compound	symmetry	functional	result
tetragonal Sr<sub>2</sub>Pd<sub>4</sub>SnSi<sub>3</sub>	P-4m2, No. 115	r2SCAN	unscreened Drude ħω_p 4.93 eV; minimum Drude plasma frequency over polarization directions 3.15 eV; first (lowest) plasmon energy 13.22 eV; −Re(ε)/Im(ε) at a wavelength of 633 nm 0.98; fraction of incident sunlight absorbed by an opaque specimen 32 %; daylight transmittance of a 10 nm film 40 %
monoclinic AgBO<sub>2</sub>	Cc, No. 9	r2SCAN shifted to the HSE06 gap	static index of refraction (electronic only) 1.79; electronic dielectric constant 3.20; real refractive index (589 nm) 1.83; long-wavelength birefringence 0.096; refractive-index anisotropy at 589 nm 0.106; Abbe number (ν<sub>d</sub>) 28